{"compound": "iron (Fe)", "space_group": "Im-3m", "system": "migration of the hydrogen interstitial, ferromagnetic, no tunneling", "method": "RPBE + harmonic transition-state theory", "remark": "this method missed its lab check on activation energies; rough, as the barrier is comparable to kT", "log10 of the diffusivity in m²/s (100 °C)": -7.9, "log10 of the diffusivity in m²/s (400 °C)": -7.4, "log10 of the diffusivity in m²/s (800 °C)": -7.2, "activation energy of diffusion (Arrhenius slope at 400 °C) [eV]": 0.08, "log10 of the diffusion prefactor D0 in m²/s (400 °C)": -6.8}
{"compound": "the gas-phase dissociative ionization e⁻ + Si(NHtBu) → Si⁺ + NHtBu + 2 e⁻", "method": "r2SCAN-D4//ωB97X-D3(BJ)", "remark": "not checked against measurements", "thermochemical threshold energy at 0 K [eV]": 12.37}
{"compound": "gaseous RhCp(CO)(NMe3)", "method": "PBE0-D3(BJ)", "dipole moment [D]": 4.24, "HOMO energy [eV]": -4.75, "computed HOMO-LUMO gap [eV]": 4.27, "zero-point energy [kJ/mol]": 567.4, "standard entropy at 298 K [J/(mol K)]": 472, "harmonic wavenumber of the strongest infrared band [cm-1]": 2028}
{"compound": "Mg_2/ML-WSe2 (ML = monolayer)", "system": "unreacted with the surface", "method": "DFT (PBEsol)", "remark": "the same calculation in r2SCAN+rVV10 missed its lab check; the heaped form may be barely stable, or a saddle", "energy of the heaped or upright form less the flat-lying form [eV]": 0.33}
{"compound": "hydroxylated α-Al2O3(0001) surface with 15.3 bridging OH groups per nm²", "system": "band of the symmetric C-H stretch of CH3 bonded to O (one mode per cell) at the reacting site after the step O-H* + Hf(MeCp)2Me(OMe) → O-Hf(MeCp)2(OMe)* + CH4, 1.4 nm² cell", "method": "DFT (PBEsol)", "remark": "not checked against measurements; the product may have lower forms", "infrared intensity (per cell, field normal to the surface) [km/mol]": 0.8}
{"compound": "monoclinic HfO2", "space_group": "P21/c", "system": "interstitial Mo, net spin 1 μB at charge +3 and 2 μB at charge +2, in a metastable form at charge +3", "method": "HSE06 hybrid DFT", "remark": "the host also self-traps holes; such energies were too low in their lab check", "vertical emission energy if radiative (hole capture at charge +2) [eV]": 1.63, "vertical photoionization energy (hole release from charge +3) [eV]": 3.55}
{"compound": "gaseous TaO(OMe)⁺", "system": "doublet, cation of: methoxooxotantalum", "method": "ωB97X-D3(BJ)", "Hirshfeld charge on the Ta atom [e]": 1.19, "Hirshfeld charge on the lone O on the central Ta [e]": -0.28, "Hirshfeld charge on the methoxo ligand [e]": 0.09, "Hirshfeld spin population on the Ta atom": 1.01, "Hirshfeld spin population on the lone O on the central Ta": -0.01, "Hirshfeld spin population on the methoxo ligand": 0.00}
{"compound": "otherwise H-covered diamond(001)-2×1", "system": "reaction H(g) + CH3* → CH2* + H2(g) (abstraction by a radical) at a surface C atom, a neighbouring C bears H, 1.01 nm² cell", "method": "transition-state theory on ωB97M-V//r2SCAN+rVV10", "remark": "r2SCAN+rVV10 missed its lab check on barriers", "log10 of the rate of crossing the barrier in s⁻¹ (from the gas at 1 Torr, per free site, 700 °C)": 3.3, "log10 of the rate of crossing the barrier in s⁻¹ (from the gas at 1 Torr, per free site, 900 °C)": 3.6, "log10 of the rate of crossing the barrier in s⁻¹ (from the gas at 1 Torr, per free site, 1100 °C)": 3.9}
{"compound": "AlH(CH3)2I + TiI3 → Ti(CH3)I3 + AlH(CH3)I reaction with all species adsorbed on Al-terminated Al3Ti(110)", "method": "harmonic transition-state theory on optB88-vdW//rev-vdW-DF2", "remark": "the same calculation in rev-vdW-DF2 missed its lab check on barriers", "log10 of the backward rate constant in s⁻¹ (300 °C, per site at unit coverages)": 6.5}
{"compound": "clean Si0.5Ge0.5(001)-2×1", "system": "band of the rock of AsH2 bonded to Si (one mode per cell) at the reacting site after the step AsH3(g) → AsH2* + H* (at the two atoms of one dimer (bare Si and bare Si)), 2.5 nm² cell", "method": "r2SCAN+rVV10", "remark": "not checked against measurements; this method's intensities are noisy on Si and Ge, and weak ones by twofold or more; the product may have lower forms", "infrared intensity (per cell, field normal to the surface) [km/mol]": 1.6}
{"compound": "β-Si3N4(0001) with NH2 and NH coverages of 6.0 and 6.0 nm⁻²", "system": "band of the N-H stretch of hydrogen-bonded NH bonded to two Si (the higher in wavenumber of 2 such; one mode per cell) at the reacting site after the step N-H* + SiMe3Cl → N-SiMe2Cl* + CH4, 1.5 nm² cell", "method": "r2SCAN+rVV10", "remark": "such values missed their lab check in r2SCAN+rVV10; the product may have lower forms; rough for a hydrogen-bonded group", "anharmonic wavenumber (Morse estimate) [cm-1]": 3134}
{"compound": "rocksalt-structured Al0.67Sc0.33N with substitutional Ga at a cation fraction of 50%", "system": "stress-free, one quasi-random Ga24Sc16Al8N48 cell", "method": "r2SCAN meta-GGA", "remark": "the same calculation in HSE06 missed its lab check", "computed band gap (counting any defect levels) [eV]": 2.23}
{"compound": "the aqueous cleavage of the Si-Ge bond of SiH(GeH3)F-GeH3 (a cluster model of SiGe) by F⁻", "system": "3 further explicit waters, etchant at 1 mol/L, associative path", "method": "r2SCAN-D4/SMD//B3LYP-D4", "remark": "this method missed its lab check; no saddle was found, so a constrained structure stands in for it; in ωB97M-V/SMD it lies below a neighboring minimum, so is no barrier from that side", "Gibbs energy of the first transition state relative to the separated reactants (Si-F forms, 25 °C) [kJ/mol]": 30.3}
{"compound": "the gas-phase dissociation Zr(CF3)(OMe)3⁺ (rearranged) → Zr(OMe)3 + CF3⁺", "method": "ωB97M-V//ωB97X-D3(BJ)", "remark": "not checked against measurements", "dissociation energy at 0 K [eV]": 3.63}
{"compound": "amorphous multicomponent oxide with In, Ga and Zn cations in a mole ratio of 3:1:1", "system": "O atom (neighbours In at 2.15 Å (which has 5 O), In at 2.25 Å (6 O), In at 2.27 Å (6 O), In at 2.52 Å (6 O); 2.76 Å from the defect) at interstitial H (charge -1; as H on metal; nearest metals Zn at 1.7 Å, In at 1.9 Å, In at 3.0 Å, In at 3.3 Å and Ga at 3.4 Å)", "method": "HSE06 ΔSCF on r2SCAN geometries", "remark": "not checked against measurements; a learned potential made the glass; usually not the lowest form at this charge; without the cell's charged background, about 0.2 eV higher per unit of positive charge", "core-level O 1s binding-energy shift (relative to its element's mean in the defect-free film) [eV]": -0.92}
{"compound": "isolated Au adatom at the A step of stepped Cu(111) (square microfacet)", "method": "transition-state theory on PBEsol with r2SCAN+rVV10's prefactor", "remark": "the same calculation in r2SCAN+rVV10 missed its lab check on barriers", "rate per path of descending the step by a hop (25 °C) [s⁻¹]": 4000, "rate per path of descending the step by a hop (100 °C) [s⁻¹]": 200000, "rate per path of descending the step by a hop (250 °C) [s⁻¹]": 1.8e+07, "rate per path of descending the step by a hop (400 °C) [s⁻¹]": 2.1e+08}
{"compound": "interstitial C at the Σ7 (321)[-111] symmetric tilt grain boundary in CsCl-type NiAl", "system": "1.09 solute atoms per nm²", "method": "r2SCAN meta-GGA", "remark": "not checked against measurements", "segregation energy from the same sort of site in bulk NiAl (negative if bound) (most stable site) [eV]": -1.83}
{"compound": "gaseous TiCp(OMe)", "system": "name: (cyclopentadienyl)(methoxo)titanium", "method": "ωB97M-V//ωB97X-D3(BJ)", "remark": "not checked against measurements", "vertical ionization energy [eV]": 6.06, "adiabatic ionization energy [eV]": 5.95}
{"compound": "gas-phase dissociative ionization e⁻ + SiMe3(nBu) → SiMe2(nBu)⁺ + CH3 + 2 e⁻", "method": "ωB97M-V//ωB97X-D3(BJ)", "remark": "not checked against measurements", "thermochemical threshold energy at 0 K [eV]": 9.64}
{"compound": "amorphous multicomponent oxide with In, Ga and Zn cations in a mole ratio of 10:1:1", "system": "O vacancy (charge +1; the missing O was bonded to 3 In; nearest metals In at 1.7 Å, In at 2.1 Å, In at 2.7 Å, In at 3.0 Å and In at 3.5 Å)", "method": "LAK on r2SCAN geometries", "remark": "not checked against measurements; a learned potential made the glass; the structure isn't a minimum in HSE06; this form is never the stable one in HSE06", "standard deviation of the whole ESR pattern from In, Ga and H hyperfine splittings [mT]": 314.7, "standard deviation of the whole ESR pattern from In, Ga and H hyperfine splittings (without the nucleus that adds most) [mT]": 29.5, "participation ratio of the spin (as a share of a cell of about 180 atoms)": 0.045}
{"compound": "interstitial H2 in amorphous In-Ga-O (In:Ga = 3:1)", "system": "Fermi level at the conduction band minimum, against H2 gas", "method": "HISS", "remark": "a learned potential made the glass; not checked against measurements", "standard deviation over sites beside voids of the formation energy (charge 0, where H2 stays whole) [eV]": 0.08}
{"compound": "the reaction SiH2I2* → SiH2I* + I* on Si-terminated IrSi(011) (axes b < a < c)", "method": "RPBE//rev-vdW-DF2", "remark": "it probably has a faster way to split; the saddle is mainly another motion than the bond's breaking; further bonds break past the saddle", "energy of the transition state relative to the gas-phase reactant [eV]": 0.37}
{"compound": "gaseous HfFCl3", "system": "name: trichlorofluorohafnium", "method": "ωB97X-D3(BJ)", "Hf-F distance [Å]": 1.886, "Hf-Cl distance (center to ligand) [Å]": 2.322, "Cl-Hf-Cl angle [degrees]": 110, "Cl-Hf-F angle [degrees]": 109}
{"compound": "antipolar orthorhombic (Pbca) Hf0.5Zr0.5O2 with Cd on 6.25% of the cation sites and compensating vacancies on 3.12% of the O sites", "system": "stress-free, one quasi-random Hf15Zr15Cd2O62 cell", "method": "r2SCAN+rVV10", "effective coordination number of Cd": 5.3, "mean bond length of Cd [Å]": 2.272, "effective coordination number of Hf": 6.6, "mean bond length of Hf [Å]": 2.123, "effective coordination number of Zr": 6.7, "mean bond length of Zr [Å]": 2.146}
{"compound": "interstitial H in amorphous InGaZnO4 (cooled at 3 K/ps)", "system": "Fermi level at the conduction band minimum, against ½H2", "method": "HSE06 (relaxed in HSE06)", "remark": "a learned potential made the glass; not checked against measurements", "standard deviation over samples of the formation energy at the most stable site (charge +1) [eV]": 0.16, "standard deviation over samples of the formation energy at the most stable site (charge -1, counting only the hydride at -1) [eV]": 0.13}
{"compound": "an isolated pair of neutral O and Cr atoms", "system": "lowest electronic state found, relative to the separate atoms", "method": "scalar-relativistic r2SCAN", "remark": "not checked against measurements", "interaction energy (0.9 Å apart) [eV]": 35.10, "interaction energy (1 Å apart) [eV]": 18.79, "interaction energy (1.1 Å apart) [eV]": 8.768, "interaction energy (1.2 Å apart) [eV]": 2.488, "interaction energy (1.3 Å apart) [eV]": -1.390, "interaction energy (1.4 Å apart) [eV]": -3.508}
{"compound": "COOH* → CO* + OH* over the Si-terminated (011) facet of RhSi (MnP-type structure, b < a < c)", "method": "rev-vdW-DF2", "remark": "this method missed its lab check; the saddle is mainly another motion than the bond's breaking", "activation barrier from the adsorbed reactant [eV]": 0.87}
{"compound": "hydrogenated amorphous silicon carbon nitride (SiCN:H) with 39 at.% H (model composition Si36N22C28H54)", "system": "reaction Si-H + H2S → Si-SH + H2 of one molecule with one Si-H bond, lowest found in a search over such bonds", "method": "r2SCAN+rVV10", "remark": "this method missed its lab check on reaction energies; the glass is a bond-switching model", "reaction energy (from the free gas and the empty glass, with the by-product removed to the gas, negative if favourable) [eV]": -0.83}
{"compound": "4H-silicon carbide", "space_group": "P6_3mc", "system": "zirconium at an interstitial site, in the lowest form on its migration path", "method": "HSE06 hybrid DFT", "remark": "the supercell may bias an open shell's anisotropy; not checked against measurements", "lowest principal value of the elastic dipole (positive if it expands the crystal) (charge 0) [eV]": 25.9, "middle principal value of the elastic dipole (positive if it expands the crystal) (charge 0) [eV]": 29.1, "highest principal value of the elastic dipole (positive if it expands the crystal) (charge 0) [eV]": 42.3}
{"compound": "diamond cubic Si", "space_group": "Fd-3m", "system": "As on Si's site next to N on Si's site, charge 0, atom: N with 3 Si at 1.83 Å, part of the defect", "method": "r2SCAN ΔSCF", "remark": "such values missed their lab check; one k-point can split like atoms by about 0.3 eV", "core-level N 1s binding-energy shift (relative to N on Si's site at charge -1) [eV]": 0.44, "initial-state part of the N 1s shift (relative to N on Si's site at charge -1) [eV]": 0.32, "final-state (screening) part of the N 1s shift (relative to N on Si's site at charge -1) [eV]": 0.12}
{"compound": "Sr-doped polar orthorhombic HfO2 (Pca2₁) with Sr on 3.12% of cation sites and charge-compensating vacancies on 1.56% of O sites", "system": "(001) film at -2% biaxial strain, one quasi-random Hf31SrO63 cell", "method": "r2SCAN+rVV10", "remark": "not checked against measurements", "mean static permittivity (at fixed strain)": 19.6, "static permittivity normal to the film (at fixed strain)": 21.2, "mean optical permittivity": 4.70, "static permittivity along the long axis a (at fixed strain)": 17.6, "static permittivity along b (at fixed strain)": 20.1, "static permittivity along the polar axis c (at fixed strain)": 21.2}
{"compound": "wurtzite gallium(III) nitride", "space_group": "P6_3mc", "system": "native nitrogen interstitial, charge 0, Cs symmetry, atom: the defect's N, with 1 N and 2 Ga as neighbours", "method": "r2SCAN meta-GGA", "single-atom (Einstein) wavenumber (stiffest axis, with all other atoms held) [cm-1]": 923, "single-atom (Einstein) wavenumber (middle axis, with all other atoms held) [cm-1]": 675, "single-atom (Einstein) wavenumber (softest axis, with all other atoms held) [cm-1]": 363}